DFT results

At the DFT-PBEsol level, two layers of pseudomorphic Co on Rh(111) (remark: the added element's arrangement is assumed) shows a d-band centre of top-layer Co relative to the Fermi level of -1.29 eV.
At the RPBE level, Cu-substituted Co(0001) with 25% Cu in the first atomic layer (remark: the added element's arrangement is assumed) shows a d-band centre of top-layer Co relative to the Fermi level of -1.37 eV and a d-band centre of top-layer Cu relative to the Fermi level of -2.53 eV.